Simulation summary

SiH3Cl adsorbed on dehydrated surface of amorphous SiO2 bearing strained, exposed Si centers and 1.4 free OH groups per square nanometer (1.45 nm² cell) was studied in r²SCAN+rVV10 (remark: not checked against measurements; one patch of a glass that a learned potential made; the slab has a lower form), where its molecular adsorption energy (negative if bound) equals -0.49 eV.
Within optB88-vdW//r²SCAN+rVV10, Mo(C6H6)2 adsorbed on a full inhibitor layer of aniline (bound by aniline → C6H6N* + ½ H2; 2.0 per nm²) on clean tungsten (110) surface (1.48 nm² cell) (remark: not checked against measurements; a structure isn't fully relaxed) is found to have a molecular adsorption energy (negative if bound) of -0.98 eV.